{"compound": "zirconium orthosilicate", "space_group": "#141", "system": "silver on the silicon site", "method": "r2SCAN meta-GGA", "remark": "this charge state isn't settled", "shortest Ag–O bond length, q = -1 [angstrom]": 1.88, "silver displacement from the lattice site in the -1 charge state [angstrom]": 0.62, "shortest Ag–O bond length, q = -2 [angstrom]": 1.94, "silver displacement from the lattice site in the -2 charge state [angstrom]": 0.68, "shortest Ag–O bond length, q = -3 [angstrom]": 1.99, "silver displacement from the lattice site in the -3 charge state [angstrom]": 0.87}
{"compound": "cubic lanthanum(III) oxide", "space_group": "#206", "system": "silver interstitial defect", "method": "HSE06 hybrid DFT", "shortest Ag–O bond length, q = +3 [angstrom]": 2.04, "shortest Ag–O bond length, q = +2 [angstrom]": 2.26, "shortest Ag–O bond length, q = +1 [angstrom]": 2.16, "shortest Ag–O bond length, q = -1 [angstrom]": 2.75}